Computed values

strontium calcium zinc nitride SrCa2ZnN (No. 47), Ba substituting for Sr (BaSr), sublattice concentration 1/6 | MACE-MPA-0 (machine-learned potential) | energy of substitution: 0.38 eV
TaNb5AsP5 (No. 1), Pb substituting for As (PbAs), sublattice concentration 1/4 | MS0 | calculated E_gap (HOMO-LUMO): 0.000 eV
ordered Mg0.75Zn0.25O (No. 44), Cd substituting for Zn (CdZn), sublattice concentration 1/4 | HSE06 hybrid DFT | calculated widest band gap in the vicinity of the Fermi level: 3.617 eV | calculated E_gap (HOMO-LUMO): 3.617 eV
tantalum niobium carbide Ta4Nb2C3 (No. 156), neutral Ta antisite on the Nb site (TaNb) (site 1 of 2), 36 atoms per supercell, pure elements as reference | DFT (PBEsol) | ΔE_f: -0.16 eV
γ-indium monoselenide (No. 160) | HSE12 | calculated widest band gap in the vicinity of the Fermi level: 1.399 eV | calculated E_gap (HOMO-LUMO): 1.399 eV [experimental value: band gap = 1.25 eV (γ, single crystal, 298 K, PL peak energy, exfoliated multilayer flake about 20 nm thick, photoluminescence)]
Ca4H3F5 (No. 215) | TM (remark: doubtful) | electron effective mass m*: 4.46 m_0
calcium copper oxide CaCu2O3 (No. 59), Pd substituting for Cu (PdCu), sublattice concentration 1/16 | HSE06 hybrid DFT (remark: doubtful: it includes the strain energy of another functional's geometry) | energy of substitution: 0.00 eV
Fe2CoNi intermetallic (No. 160) | MACE-MPA-0 (machine-learned potential) (remark: doubtful: the cell is unstable against strain in DFT) | bulk modulus: 152 GPa